Simulation summary

| crystal | system | functional | remark | theoretical band-gap change ΔE<sub>g</sub> for jellium electron doping of the pure host to the same carrier concentration [eV] | optical bandgap increase of the undoped host with as many excess electrons in a homogeneous neutralizing background [eV] | m*<sub>opt</sub> (undoped host + jellium, same electron concentration) [mₑ] | intraband plasma frequency of the pure host at equal electron doping with a homogeneous neutralizing background [eV] |
|---|---|---|---|---|---|---|---|
| β-Ga<sub>2</sub>O<sub>3</sub> (C2/m) with 4.17% Hf occupancy of the Ga sublattice (N_Hf = 1.6×10²¹ cm⁻³) | uncharged dopants in a regular array, each next to 6 oxygen atoms, r2SCAN lattice as before doping, mirror-only site symmetry, SOC ignored | r²SCAN | the same calculation in HSE06 missed its lab check | -0.020 | 1.356 | 0.483 | 2.13 |